First-principles data

alpha-aluminum(III) oxide, C-on-O substitution paired with a C-on-O substitution (C<sub>O</sub>–C<sub>O</sub>), defect charge of +2 / r2SCAN (remark: such values missed their lab check, which had only other elements) / initial-state Al 2p core-level shift ΔE<sub>B</sub> with respect to the perfect crystal for the atom at 3.5 Å from the defect centre: 0.85 eV
wurtzite AlN (P63mc), Ag on Al's site, charge -2 / r2SCAN (remark: such values missed their lab check, which had only other elements) / initial-state contribution to the Al 2p XPS binding-energy shift from the pristine crystal, averaged over 3 atoms 3.0 Å from the defect centre: -1.02 eV / initial-state contribution to the Al 2p XPS binding-energy shift from the pristine crystal, averaged over 6 atoms 3.1 Å from the defect centre: -1.17 eV / initial-state contribution to the Al 2p XPS binding-energy shift from the pristine crystal, averaged over 2 atoms 3.2 Å from the defect centre: -1.13 eV